Within r²SCAN, monoclinic Ag2Te3O8 (P21/c) is found to have a cell volume per atom of 15 Å³ per atom.
orthorhombic Ti5N6 (Cmmm) was studied in r²SCAN, where its cell volume per atom equals 10 Å³ per atom.
Within r²SCAN, triclinic WLaN3 (P-1) (NM calculation) is found to have a cell volume per atom of 18 Å³ per atom.
Within r2SCAN+U, trigonal Cr2CuKO4 (P-3m1) is found to have a cell volume per atom of 12 Å³ per atom.
hexagonal In2SrAs2 (P63/mmc) was studied in HSE, where its cell volume per atom equals 28 Å³ per atom.
ScAlW3O12 (P213) was studied in r²SCAN, where its cell volume per atom equals 18 Å³ per atom.
Within HSE, NiGeSi2P4 (I-4) is found to have a cell volume per atom of 18 Å³ per atom.
rhombohedral In4Ga3O13As (R-3) was studied in r2SCAN+rVV10, where its cell volume per atom equals 11 Å³ per atom.
Within r²SCAN, rhombohedral Zr5Hf2B4N4 (R3m) is found to have a cell volume per atom of 12 Å³ per atom.
tetragonal CoTa8SiSb4H2 (I422) was studied in r²SCAN, where its cell volume per atom equals 17 Å³ per atom.
Within r²SCAN, Ta4InC3 (P63/mmc) is found to have a cell volume per atom of 13 Å³ per atom.
Within r²SCAN, monoclinic Tc2Pb5O12 (C2/c) is found to have a cell volume per atom of 20 Å³ per atom.
orthorhombic NiZrAs (Pnma) was studied in r²SCAN, where its cell volume per atom equals 15 Å³ per atom.
trigonal Cd3Pm2F12 (P-3) was studied in r2SCAN+rVV10, where its cell volume per atom equals 13 Å³ per atom.
Within r²SCAN, V2O(PO4) (I41/amd) is found to have a cell volume per atom of 11 Å³ per atom.
Within r2SCANh, Ag16HfTa14MoO48 (R3) is found to have a cell volume per atom of 12 Å³ per atom.
TlHf2GeTe2 (P63/mmc) was studied in r2SCAN+rVV10, where its cell volume per atom equals 27 Å³ per atom.
Within r²SCAN, Bi3AsO6 (C2/m) is found to have a cell volume per atom of 16 Å³ per atom.
Within r²SCAN, hexagonal Ga4In2O9 (P63/mcm) is found to have a cell volume per atom of 11 Å³ per atom.
Within r²SCAN, hexagonal Ge3N4 (P63/m) is found to have a cell volume per atom of 13 Å³ per atom.
Within r²SCAN, tetragonal GaBe2CuTe4 (I-4) is found to have a cell volume per atom of 25 Å³ per atom.
Within r²SCAN, trigonal B7AsP6 (P3m1) is found to have a cell volume per atom of 12 Å³ per atom.
Within r²SCAN, tetragonal BaO8 (I41/a) is found to have a cell volume per atom of 19 Å³ per atom.
Within r²SCAN, hexagonal KB3C3N2 (P-6m2) is found to have a cell volume per atom of 16 Å³ per atom.